First-principles data

| compound | case | method | remark | shortest Sb-Si distance from the solute [Å] | shortest Sb-Mo distance from the solute [Å] | shortest Sb-C distance from the solute [Å] | QTAIM charge of the Sb solute [e] | Hirshfeld magnetic moment on the Sb solute atom [μB] | V_Vor(Sb solute) [Å³] |
|---|---|---|---|---|---|---|---|---|---|
| Sb substituting for Si at the coincidence interface of tetragonal MoSi₂(110) with bilayer graphene | minimum-energy site, area per solute 0.71 nm², surface cells matched 4:13, θ = 13.9°, ε_graphene = 2.1% and 1.8% | r2SCAN+rVV10 | an idealized interface, with no sites tried inside the graphene | 2.71 | 2.74 | 2.94 | -0.05 | 0.00 | 18.9 |